Simulation summary

## Lu2CBr2 (R-3m)
r²SCAN+rVV10 results
interlayer sliding barrier: 1.06 meV/Å²

## YGaI (P-3m1)
r²SCAN+rVV10 results
interlayer sliding barrier: 1.23 meV/Å²
sliding barrier ΔE_slide (larger value if there are two inequivalent gaps): 1.23 meV/Å²